{"formula": "Zr3Au2Al", "sg": "Fd-3m", "case": "r2SCAN structure", "xc": "r²SCAN + Boltzmann transport with a constant mean free path", "remark": "this method missed its lab check; the bands' parts of the mean Hall coefficient nearly cancel, so unequal scattering could change even its sign", "effective carrier density derived from the magnitude of the averaged Hall coefficient at 295 K [×10²² cm⁻³]": 1.18, "Hall mobility per nanometre of carrier mean free path (T = 295 K) [cm²/(V s)]": 1.77}
{"formula": "Al2O3 (amorphous, bare surface)", "case": "reaction aniline → NHPh* + H* (by N-H scission), 1.11 nm² periodic slab, gas held at 10 Pa", "xc": "transition-state theory on HSE06-D3(BJ)//r²SCAN+rVV10", "remark": "r2SCAN+rVV10 missed its lab check on sticking probabilities; one patch of a glass that a learned potential made; the product can fall back, so it assumes a further step that takes 1 s", "log₁₀ of the net reaction rate per surface site (s⁻¹) at 150 °C, side reactions ignored": 1.0, "log₁₀ of the net reaction rate per surface site (s⁻¹) at 250 °C, side reactions ignored": 0.9, "log₁₀ of the net reaction rate per surface site (s⁻¹) at 350 °C, side reactions ignored": 0.7, "log₁₀ of the net reaction rate per surface site (s⁻¹) at 450 °C, side reactions ignored": -0.8}
{"formula": "amorphous phase of In-Ga-Zn-O with 3:1:1 cation stoichiometry", "case": "O atom (bonded to 4 In; 3.09 Å from the defect) at interstitial H (charge +1; as a hydroxyl; nearest metals In at 2.6 Å, In at 2.7 Å, In at 2.8 Å, Ga at 2.8 Å and In at 3.0 Å)", "xc": "DFT (r2SCAN)", "remark": "such values missed their lab check; a learned potential made the glass; the sign means little, as η is near 1", "NQCC C_Q for ¹⁷O [MHz]": 0.95, "EFG tensor asymmetry": 0.90}
{"formula": "the reaction CH3CH2CH2CH2* → CH3CH2CH2CH* + H* on Al-terminated RuAl(100)", "xc": "RPBE//rev-vdW-DF2", "remark": "not checked against measurements", "energy change of the surface reaction, each species adsorbed on its own [eV]": 0.75}